Computed values

Crystal & Symmetry & Case & Functional & Remark & Result & experimental value \\
\hline
Zr2N2Te & P63/mmc & (11-20) surface, 7.3 Å film & HISS & - & EA 4.28 eV & - \\
BiBa2 & No. 139 & (100) slab, thickness t = 5.2 Å & r²SCAN & - & mean nearest-neighbour distance 3.521 angstrom; vertical distance between the film's topmost and bottommost nuclei 5.123 angstrom; minimum nearest-neighbour distance 3.472 angstrom & - \\
Pd3Co3Fe2 & No. 156 & (11-20) slab, thickness t = 4.0 Å & r²SCAN & - & average DOS within approximately ±0.2 eV of the Fermi level 0.707 states/eV per atom; spin polarisation in the vicinity of the Fermi level -57.28 %; largest local spin magnetic moment μ_spin 3.267 Bohr magnetons & - \\
RhNaS2 & No. 164 & (11-20) slab, thickness t = 9.0 Å & GGA-PBEsol & - & surface energy σ 1.11 J m-2 & - \\
Ti3AlC & Pm-3m & Ga substituting for Al, 1 in 8 & GGA-PBEsol & - & average DOS within approximately ±0.4 eV of the Fermi level 0.654 states/eV per atom & - \\
Ag3CaSr & No. 63 & (010) slab, thickness t = 13.9 Å & GGA-PBEsol & - & average DOS within approximately ±0.2 eV of the Fermi level 0.551 states/eV per atom & - \\
InPtY2 & No. 123 & (110) slab, thickness t = 12.5 Å & r2SCAN+SOC & - & vacuum work function 3.42 eV & - \\
ReIn6O12 & No. 148 & - & HISS & doubtful & calculated widest DOS gap near the Fermi level EF 2.085 eV & - \\
MgCu2Se2 & R-3m & (11-20) surface, 7.8 Å film & HSE & - & calculated band gap Eg 1.81 eV & - \\
GaRuSr & - & (101)-oriented film, with a thickness of about 8 Å, orientation given in the ordered crystal's own axes & MS-PBEl & - & vacuum work function 3.52 eV & - \\
gamma′-Co3Ta & - & - & GGA-PBEsol & - & a 3.589 angstrom & a = 3.647 Å (α, Cu3Au type, metastable phase, X-ray diffraction) \\
Au2MnMg & No. 123 & Zn_Mn defect, 1 of 8 replaced & GGA-PBEsol & - & a 3.196 angstrom; lattice constant c 6.445 angstrom; mean dopant-site bond length (CN = 8) 2.724 angstrom; relative change in volume per atom -0.253 % & - \\
Pt4Co2Fe3 & No. 12 & - & GGA-PBEsol & - & atomic volume 13.0 Å³/atom & - \\
Ti3C & No. 71 & - & r²SCAN & - & calculated band gap Eg 0.00 eV & - \\
Mn5Si3-type Zr5Si3 & - & Au_Zr defect (8-fold site), 1 of 20 replaced & GGA-PBEsol & - & average DOS within approximately ±0.4 eV of the Fermi level 0.574 states/eV per atom & - \\
tungsten difluoride dioxide & No. 9 & two-dimensional (2D) nanosheet, 1 monolayer & HSE & - & E_vac − E_VBM 10.06 eV & - \\